DFT results

Within r²SCAN, interstitial Cl (Cl_i) diffusion in TiAl3 (I4/mmm, no. 139) (remark: not checked against measurements) is found to have an activation energy for migration in the (001) plane neglecting zero-point energy of 0.33 eV and a ZPE-corrected diffusion barrier in the (001) plane of 0.30 eV.